{"compound": "bare TiN (100) substrate", "system": "surface Ti atom (bonded to 5 N, and to Cl of the adsorbate; level with the adsorbate-free surface's top heavy atom; one of 2 alike) beside intact adsorbed SOCl2, coverage 0.86 per nm²", "method": "r2SCAN ΔSCF on r2SCAN+rVV10 geometries", "remark": "its lab check passed, but had no case like this; partly dissociated, with a bond stretched by over 18%; its calibration, in a metal, may not carry over; at best metastable, as a reacted form is lower", "Ti 2p3/2 core-level binding energy relative to E_F (calibrated against one experimental peak) [eV]": 455.02}
{"compound": "hydroxylated anatase TiO2(001), with 4.7 terminal OH per nm²", "system": "surface Ti atom (bonded to 5 O, and to N of the adsorbate; 1.5 Å below the adsorbate-free surface's top heavy atom) beside intact adsorbed SiMe2(NMe2)2, coverage 0.78 per nm²", "method": "HSE06 ΔSCF on r2SCAN+rVV10 geometries", "remark": "its lab check passed, but had no case like this; the real surface's full reconstruction is left out; its calibration, in a metal, may not carry over; at best metastable, as a reacted form is lower; less sure, as electrons probably drifted into a level that the hole pulls down; less sure for a transition metal in a compound", "BE(Ti 2p3/2) relative to E_vac of the surface prior to adsorption (single-line experimental calibration) [eV]": 463.59}